{"formula": "TiWAl", "sg": "Cmcm", "xc": "vdW-DF2", "density of states within about 0.2 eV of the Fermi energy [states/eV per atom]": 0.739}
{"formula": "LaPbSbO6", "sg": "P312", "xc": "BLYP", "remark": "without LO-TO splitting", "maximum zone-center phonon frequency (no LO-TO splitting) [cm-1]": 592}